r²SCAN+rVV10 run on MnPaSi2(001) surface in No. 62 finished: work function Φ = 4.07 eV
DFT-r2SCAN run on Ir4Co5(211) surface in No. 139 finished: work function Φ = 4.84 eV
DFT-r2SCAN run on Pt2MnSc(111) surface in No. 123 finished: work function Φ = 4.23 eV
DFT-r2SCAN run on D019 AlZr3(0001) surface finished: work function Φ = 4.03 eV
DFT-r2SCAN run on Al5CoMn(102) surface in No. 123 finished: work function Φ = 4.32 eV
DFT-r2SCAN run on B2 CoTi(111) surface finished: work function Φ = 3.62 eV
DFT-r2SCAN run on PtMgSi(112) surface in No. 62 finished: work function Φ = 4.31 eV
DFT (LDA) run on HfSc4N4(0001) surface in No. 166 finished: work function Φ = 4.61 eV
DFT-r2SCAN run on AlZnPt2(102) surface in No. 123 finished: work function Φ = 4.95 eV
DFT-r2SCAN run on PdCu5Ga2 in Pbam, (201) surface finished: work function Φ = 4.80 eV
DFT-r2SCAN run on Re3VZr2(10-12) surface in No. 194 finished: work function Φ = 3.93 eV
r²SCAN+rVV10 run on Zr4HfN4(001) surface in No. 87 finished: work function Φ = 2.85 eV
DFT-r2SCAN run on Fe3Hf2Si(21-30) surface in No. 194 finished: work function Φ = 3.99 eV
DFT-r2SCAN run on GaTi2O(21-30) surface in No. 194 finished: work function Φ = 3.42 eV
DFT-r2SCAN run on Al3Fe4Si(100) surface in No. 2 finished: work function Φ = 4.44 eV
r²SCAN+rVV10 run on ThY2N(010) surface in No. 71 finished: work function Φ = 2.93 eV
DFT-r2SCAN run on AlBa2Ge2(130) surface in No. 72 finished: work function Φ = 2.30 eV
DFT-PBEsol run on InHo(210) surface in No. 221 finished: work function Φ = 3.58 eV
DFT-PBEsol run on SnSc3C(310) surface in No. 221 finished: work function Φ = 3.18 eV
r²SCAN+rVV10 run on RuFe3Sc2(10-10) surface in No. 194 finished: work function Φ = 3.55 eV
r²SCAN+rVV10 run on Sc4GeN3(10-10) surface in No. 194 finished: work function Φ = 2.89 eV
r²SCAN+rVV10 run on CdSn2As2 in R-3m, (01-12) surface finished: work function Φ = 4.26 eV
DFT-r2SCAN run on La3Pd4Ga4 in Immm, (103) surface finished: work function Φ = 3.13 eV
DFT-r2SCAN run on Y8Rh5C12 in C2/m, (010) surface finished: work function Φ = 4.05 eV
DFT-r2SCAN run on LaNi3Ge2 in Imma, (110) surface, no spin finished: work function Φ = 3.70 eV
DFT-PBEsol run on Ni7CoSi8(1-10) surface in No. 2, ISPIN = 1 finished: work function Φ = 4.56 eV
DFT-r2SCAN run on Tb5Zn4In in P4/mmm, (105) surface finished: work function Φ = 3.60 eV
DFT-r2SCAN run on Ti11B24As(10-11) surface in No. 166 finished: work function Φ = 4.38 eV
DFT-PBEsol run on Cu8Ge(301) surface in No. 139 finished: work function Φ = 4.93 eV
DFT-r2SCAN run on Pd3Ca2Li(0001) surface in No. 166 finished: work function Φ = 2.67 eV
DFT (LDA) run on TaHf4N4(001) surface in No. 87 finished: work function Φ = 3.20 eV
DFT-r2SCAN run on Fe2Ni8Ge in C2/m, (100) surface finished: work function Φ = 4.66 eV